At the DFT (PBEsol) level, a neutral missing Na atom (v_Na) in sodium manganese dioxide in P-1 (32 atoms per supercell) (remark: doubtful) shows a net spin magnetization integrated over the cell of 0.034 Bohr magnetons and a maximum atom-resolved spin moment of 3.443 Bohr magnetons.
At the DFT (PBEsol) level, the (110) surface of FeNi2Zn in Pmmm (4.1 Å film) shows an average nearest-neighbor distance ⟨d_NN⟩ of 2.357 angstrom, an extent of the slab's atomic coordinates along the surface normal of 2.679 angstrom and a minimum interatomic distance of 2.300 angstrom.